Simulation summary

## rock-salt indium arsenide, bromine substitutional on arsenic, 1 in 16
PBEsol results
remark: doubtful
near-Fermi-level density of states (DOS, window half-width ≈ 0.4 eV): 0.484 states/eV per atom